formula, space group, case, method, V/N [A^3/atom]
BLu₃O₆, Cmc2₁, -, PBE0, 12
NaV4O5, Cm, -, r²SCAN+U, 10
Ag₆Cs₁₂F₁₉, P1̄, -, r²SCAN, 23
half-Heusler LiMgSb, F4̄3m, -, r²SCAN+rVV10, 24
Ca₂Eu₂OSb₂, I4/mmm, -, r²SCAN+rVV10, 26
MnNa₂S₆, R3̄, -, r²SCAN, 20
double perovskite La₂LiNbO₆, -, -, r²SCAN, 13
Bi₃Cs₃O₈, P3̄m1, -, r²SCAN+D3, 21
CdO₆S₂, R3̄, -, r²SCANh, 14
GeLu₂Rh₃, Cmcm, -, r²SCAN, 17
Mn₆P₂Sn₄Zr, P6/mmm, -, r²SCAN, 18
dimanganese nitride, P4/nmm, -, GGA-PBE, 10
CdZr₃, Pm3̄m, -, r²SCAN, 22
layered LiTiO2, R-3m, no spin, r²SCAN, 9
AlLi₃Mo₂O₆, P1, -, r²SCAN+U, 10
PdCl2, Pnnm, -, GGA-PBE, 32